Computed values

Compound; Space group; Theory; Remark; Computed energy band gap [eV]
SiGe7; #215; PBEsol0; doubtful: the step to a band edge, which was taken from another method's bands, may not hold here; 1.3